reaction Ir(Me-amd)* + H* → Ir* + HMe-amd* on Si-terminated IrSi(011) (axes b < a < c), HMe-amd: N,N'-dimethylacetamidine, Me-amd: N,N'-dimethylacetamidinate; harmonic transition-state theory on rev-vdW-DF2 (remark: this method missed its lab check on barriers; the saddle is only one stage's, and another may be higher; DFT didn't follow the whole path); log10 of the site-normalized backward rate constant in s⁻¹ at unit coverages, 300 °C: 9.3
CH2CHCHCO/Ru(0001) adsorption system; r²SCAN+rVV10//rev-vdW-DF2 (remark: the same calculation in rev-vdW-DF2 missed its lab check); adsorption energy, with more negative values meaning stronger binding: -3.75 eV; formation energy taking CH4(g), H2O(g) and H2(g) as reference states: 3.43 eV
rutile-type TiO2, (101) film strained 50% of the way to the lattice of MoO2, space group P1, the ideal rutile cell's axes; PBEsol on r²SCAN+rVV10 geometries (remark: not checked against measurements; its symmetry isn't settled); average Born effective charge of Ti along the a axis: 5.76 e; mean Born charge of titanium in the b direction: 5.97 e; mean Ti Born charge Z* parallel to the c axis: 7.58 e; average Born effective charge of O along the a axis: -2.88 e; mean Born charge of oxygen in the b direction: -2.99 e; mean O Born charge Z* parallel to the c axis: -3.79 e
gas-phase dissociative ionization e⁻ + CNMe → NMe + C⁺ + 2 e⁻, parent molecule: methyl isocyanide; PBE0-D3(BJ)//ωB97X-D3(BJ); thermodynamic threshold energy at 0 K: 20.15 eV